AuCoBa$_2$N [P4/mmm], pressurized to 1.5 GPa
functional: r2SCAN
remark: without LO-TO splitting
top zone-centre optical mode: 789 1/cm

CdAgLaSb$_2$ [P3m1]
functional: PET-OMat-S+D3(BJ) (machine-learned potential)
remark: without LO-TO splitting
top zone-centre optical mode: 146 1/cm

Mg2C3 [C2/m], +1.2% uniaxial strain along [001]
functional: LDA
remark: without LO-TO splitting
top zone-centre optical mode: 1752 1/cm

TaLa$_2$NaS$_4$O$_2$ [P1]
functional: PBEsol
remark: without LO-TO splitting
top zone-centre optical mode: 632 1/cm

ZnNiNa$_2$O$_4$ [P2/m], uniaxially strained by +1.2% along [100]
functional: PBEsol
remark: without LO-TO splitting
top zone-centre optical mode: 536 1/cm

Ga$_2$CuBa [R$\bar{3}$m]
functional: PBEsol
remark: without LO-TO splitting
top zone-centre optical mode: 198 1/cm

nickel digermanide [Fm$\bar{3}$m]
functional: LDA
remark: without LO-TO splitting
top zone-centre optical mode: 209 1/cm

AlGaNP [R3m]
functional: LDA
remark: without LO-TO splitting
top zone-centre optical mode: 678 1/cm

YCaKF$_6$ [P$\bar{6}$]
functional: HISS
remark: without LO-TO splitting
top zone-centre optical mode: 429 1/cm

PbGe$_3$Si [Imm2], uniaxially strained by +3% along [010], zero transverse strain
functional: r2SCAN
remark: without LO-TO splitting
top zone-centre optical mode: 412 1/cm

chalcopyrite zinc tin diphosphide [I$\bar{4}$2d]
functional: PBEsol
remark: without LO-TO splitting
top zone-centre optical mode: 350 1/cm

Al$_4$Ag [R$\bar{3}$m], uniaxially strained by +1% along [11$\bar{2}$0]
functional: PET-OMAD-S (machine-learned potential)
remark: without LO-TO splitting
top zone-centre optical mode: 323 1/cm